Computed values

r²SCAN+rVV10 run on isolated Co adatom on Cu(100) with 25% Ga in the top layer (remark: the added element's arrangement is assumed) finished: distance to the nearest Ga atom (at its lowest site) = 2.41 Å, height above the clean surface's outermost atom (at its lowest site) = 1.49 Å, Bader charge (at its lowest site) = 0.12 e, magnitude of its Hirshfeld spin moment (at its lowest site) = 2.08 μB